Benchmark for SbCu (P63/mmc)

Lattice constant c: calculated: r²SCAN 5.092 Å | lab: 5.193 Å (NiAs type, 298 K)
Lattice constant a: calculated: r²SCAN 4.181 Å | lab: 3.874 Å (NiAs type, 298 K)